{"compound": "SrAgCoF6", "space_group": "Cc", "method": "PBE+U", "ΔEf [eV atom⁻¹]": -2.67}
{"compound": "La4SnPbGe4 (lanthanum tin lead germanide)", "space_group": "P4/m, No. 83", "method": "HSE06", "remark": "doubtful: it includes the strain energy of another functional's geometry", "ΔEf [eV atom⁻¹]": -0.88}
{"compound": "zirconium(III) nitride", "space_group": "P6_3/mmc, No. 194", "method": "PET-OMat-S (machine-learned potential)", "ΔEf [eV atom⁻¹]": -1.68, "measured": "ZrN (fcc metal lattice, Fm-3m): formation enthalpy -365.3 kJ/mol, or -1.893 eV/atom (298 K)"}
{"compound": "Pt6InSb (platinum indium antimonide)", "space_group": "P4/mmm, No. 123", "method": "LDA", "remark": "doubtful: it includes the strain energy of another functional's geometry", "ΔEf [eV atom⁻¹]": -0.29}